DFT (PBEsol) predicts that ordered Ba₀.₅Sr₀.₅NiZnGe₂ (C222) has a density of states within about 0.2 eV of the Fermi level of 0.491 states/eV per atom.